First-principles data

crystal; symmetry; case; method; remark; result
gas-phase dissociation BMe(OtBu) → BMe + OtBu; -; -; CCSD(T)//ωB97X-D3(BJ); not checked against measurements; BDE at 0 K 4.67 eV
gas-phase reaction Hf(NMe2)3(dmp) → Hf(NMe2)3 + dmp; -; dmp: 3-dimethylaminopropyl; a collision-limit estimate on CCSD(T)//PBE0-D3(BJ); not checked against measurements; "log10 of the upper limit to the high-pressure-limit rate constant (s⁻¹) at 200 °C -18.6; log10 of the upper limit to the high-pressure-limit rate constant (s⁻¹) at 300 °C -11.6; log10 of the upper limit to the high-pressure-limit rate constant (s⁻¹) at 400 °C -6.7"
OH-terminated amorphous SiO₂ (4.1 OH nm⁻²); -; "reaction O-H* + Hf(MeCp)2Me(OMe) → O-Hf(MeCp)2Me* + MeOH (Hf(MeCp)2Me(OMe) = methoxo(methyl)bis(methylcyclopentadienyl)hafnium) at a full inhibitor layer of acetic acid (bound by AcOH + OH* → C2H3O2* + H2O; 3.4 per nm²), 1.45 nm² cell, gas at 10 Pa"; transition-state theory on optB88-vdW//r2SCAN+rVV10; "not checked against measurements; a spectator ligand has slipped on or left its metal; from a constrained structure, not a true saddle; one patch of a glass that a learned potential made; the slab has a lower form; with estimated vibrations"; log10 of the rate constant from the adsorbed state in s⁻¹ at 250 °C -9.4
Cl diffusion toward the bulk at the Si-terminated NiSi₂(111) surface; -; 2.0 Cl atoms/nm², from its most stable site on the surface to that up to 2.58 Å deep; RPBE on rescaled rev-vdW-DF2 geometries; "not checked against measurements; a lower route may have been missed; the saddle leads to a state with a displaced host atom"; overall energy barrier without zero-point correction 5.97 eV
Ag–Ba pair (neutral atoms, isolated); -; lowest electronic state found; scalar-relativistic r2SCAN; -; "energy of the second-lowest electron configuration found relative to the lowest at r = 0.9 Å 0.34 eV; energy of the second-lowest electron configuration found relative to the lowest at r = 1 Å 0.25 eV; energy of the second-lowest electron configuration found relative to the lowest at r = 1.1 Å 0.57 eV; energy of the second-lowest electron configuration found relative to the lowest at r = 1.2 Å 0.69 eV; energy of the second-lowest electron configuration found relative to the lowest at r = 1.3 Å 0.67 eV; energy of the second-lowest electron configuration found relative to the lowest at r = 1.4 Å 0.56 eV"
glassy Na₂Si₂O₅; -; reaction Na-O + H2O → Na-OH + H-O of one molecule with one Na-O bond, at one 2.48 Å bond picked for a low transition state, with the attacked Na bonded to 4 O, and the leaving O to 1 Si and 3 Na at angles of 96°, 120° and 121° to the bond; r2SCAN on r2SCAN+rVV10 geometries; "barely checked against measurements; a learned potential made the glass; other bonds change too; probably about 0.2 eV too low, to judge by coupled cluster on molecules; the search is unsure in glasses with a metal; leaves out any barrier to the bond's final parting"; transition-state energy above the molecule's lowest state beside the bond 0.53 eV
Si-C bond-breaking step in the wet etch of Si(OH)₃-CH₃ (cluster model of an organosilicate low-k dielectric) by aqueous OH⁻ with N(CH₃)₄⁺; -; 3 further explicit waters, etchant at 1 mol/L, its parts already together, associative path; ωB97M-V/SMD//B3LYP-D4; "this method missed its lab check; the change with temperature is unreliable; B3LYP-D4 and ωB97M-V disagree, so the saddle may be misplaced"; "Δ‡G at 80 °C (greatest increase from the reactants or any preceding local minimum) 127.1 kJ mol⁻¹; log₁₀(k_TST/s⁻¹) per bond (80 °C, [preassociated etchant] = 1 M) -5.9"
nickel monosilicide (NiSi); Pnma; cobalt on the silicon site, rich limits set by the pure elements or spontaneous vacancies, ignoring other compounds; RPBE on r2SCAN geometries; not checked against measurements; "dissolution energy of Co from bulk Co (Ni-rich) 0.69 eV; dissolution energy of Co from bulk Co (Si-rich) 1.61 eV"
bare C54 TiSi₂(001) surface; -; "reaction Hf(NEtMe)4 → Hf(NEtMe)3* + NEtMe* (with further changes of bonds; Hf(NEtMe)4 = tetrakis(ethylmethylamido)hafnium), 1.57 nm² cell"; optB88-vdW//r2SCAN+rVV10; "r2SCAN+rVV10 missed its lab check on barriers; its electronic state is in doubt; other bonds change too; the saddle may be that of another motion; the slab has a lower form"; TS energy relative to separated reactants -2.63 eV
ionizing electron collision that splits a free RhI molecule to give I + Rh⁺ + 2e; -; -; PBE0-D3(BJ)//ωB97X-D3(BJ); "not checked against measurements; includes a large, rough spin-orbit shift; an atom's spin-orbit lowering may be too small"; 0 K thermochemical threshold energy 10.19 eV
H_i in low-density a-InGaZnO₄ (ρ = 4.75 g/cm³); -; mean over 7 sites with 1 Ga around the site, Fermi level at the conduction band minimum, against ½H2; HSE06; "a learned potential made the glass; not checked against measurements"; q = -1 formation energy (hydride-only data for q = -1) 0.72 eV
gaseous TeEtCl⁺; -; doublet, cation of: chloro(ethyl)tellurium; ωB97X-D3(BJ); -; "distance from central Te to ligand C 2.115 Å; d(Te–Cl) 2.243 Å; angle C-Te-Cl 97 °"
Si-terminated (111) surface of fluorite CoSi₂ after random deposition of 6.8 N atoms/nm² and annealing; -; mean of 2 samples, cut with its top layer 0.77 Å above the next (Co) layer, 147 Å² surface cell; r2SCAN + Boltzmann transport; "this method missed its lab check on pure metals; some of the deposited atoms didn't stay"; "1 - p (0 for a specular surface) 0.707; thickness-normalized surface resistivity contribution, Δρ·t per surface, thick film 13.35 μΩ cm nm"
removal of one iodine atom from an isolated IrOI molecule to leave IrO; -; -; r2SCAN-D4//ωB97X-D3(BJ); "not checked against measurements; a ground state's spin is unsure"; BDE at 0 K 3.10 eV
OH-terminated amorphous Al₂O₃ (7.2 OH nm⁻²); -; "reaction O-[C3H9Si]* + MoO2Cl2 → O-MoO2Cl* + [C3H9Si]Cl at a full inhibitor layer of chlorotrimethylsilane (bound by SiMe3Cl + H* → SiC3H9* + HCl; 2.7 per nm²), less one molecule per cell,, 1.11 nm² cell"; r2SCAN+rVV10; "one patch of a glass that a learned potential made; the slab has a lower form"; "Bader charge of the reacting O atom at the transition state -1.40 e; Bader charge of the reacting Si atom at the transition state 2.91 e; Bader charge of the reacting Mo atom at the transition state 2.60 e; Bader charge of the reacting Cl atom at the transition state -0.65 e"
ruthenium aluminide (RuAl); Pm3̄m; freestanding 1.12 nm (111) film, 13 atomic layers, both faces Al-terminated, with 6.5 H atoms/nm² adsorbed in an ordered layer on the top face; RPBE on rescaled r2SCAN geometries; not checked against measurements; hydrogen adsorption energy ΔE_ads per adatom (referenced to ½ H₂, negative if favorable, without zero-point correction) -0.70 eV
OH-terminated amorphous HfO₂ (6.7 OH nm⁻²); -; hexamethyldisilazane adsorbed, 1.19 nm² cell; ωB97M-V//r2SCAN+rVV10; "not checked against measurements; one patch of a glass that a learned potential made"; energy change on adsorption of the intact molecule (negative if bound) -1.14 eV
L12 ZrRh₃; Pm3̄m; r2SCAN structure; HSE06 + Boltzmann transport with a constant mean free path; the same calculation in r2SCAN missed its lab check; ordinary RH (295 K, B → 0) 1.36 ×10⁻¹⁰ m³/C
the reaction AlCl* + H* → Al* + HCl* on Ru(0001); -; -; r2SCAN+rVV10//rev-vdW-DF2; "the same calculation in rev-vdW-DF2 missed its lab check; no saddle was found on the path"; ΔE_max of the proposed path vs. separately adsorbed reactants 2.41 eV
epsilon-Cu₃Sn; Pmmn; r2SCAN structure, axes a < c < b; HSE06 + Boltzmann transport with a constant mean free path; not checked against measurements; "Δρ⊥/ρ0 (orbital, averaged over three axes, Bλ = 100 T·nm) 2.4 %; Δρ⊥/ρ0 (orbital, averaged over three axes, Bλ = 1000 T·nm) 46 %; orbital contribution to the longitudinal magnetoresistance at Bλ = 100 T nm, averaged over x, y and z 1.1 %; orbital contribution to the longitudinal magnetoresistance at Bλ = 1000 T nm, averaged over x, y and z 22 %"
vacancy-compensated Lu-doped Pca2₁ Hf₀.₅Zr₀.₅O₂, Lu on 6.25% of cation sites and vacancies on 1.56% of O sites; -; (111) film at 0% biaxial strain, one quasi-random Hf15Zr15Lu2O63 cell; r2SCAN+rVV10; not checked against measurements; "⟨ε^S⟩, static relative permittivity 22.6; clamped out-of-plane dielectric constant of the film (static) 22.3; mean electronic dielectric constant 4.83; static dielectric constant along the long a axis at fixed strain 19.7; static relative permittivity εr along the b axis at constant strain 23.9; static dielectric constant along the polar c axis at fixed strain 24.2"
FeAl₆; Cmcm; r2SCAN structure, axes b < a < c; HSE06; -; "ρλ along the a axis at constant λ 61.9 ×10⁻¹⁶ Ω m²; ρλ along the b axis at constant λ 15.2 ×10⁻¹⁶ Ω m²; c-axis ρ₀λ figure of merit in the constant-mean-free-path approximation 17.9 ×10⁻¹⁶ Ω m²; ρ·λ (constant-MFP model, with ρ taken as 3/Tr σ) 21.8 ×10⁻¹⁶ Ω m²"
wurtzite AlN with B on 8.33% of the cation sites; -; (0001) film at 0% biaxial strain, one quasi-random Al44B4N48 cell, single domain; r²SCAN; not checked against measurements; "piezoelectric tensor component e33 1.34 C/m²; piezoelectric tensor component e31 -0.51 C/m²; piezoelectric tensor component e15 -0.22 C/m²; effective piezoelectric stress coefficient e31,f of a clamped film -0.89 C/m²"
gaseous Ti(vinyl)Cl3; -; -; PBE0-D3(BJ); -; "interatomic distance between the central titanium atom and the carbon atom of the ligand 2.012 Å; interatomic distance between the central titanium atom and the chlorine atom of the ligand 2.176 Å; intrinsic atomic orbital charge on the central Ti 1.23 e; QTAIM atomic charge q(Ti) at the central atom 2.02 e"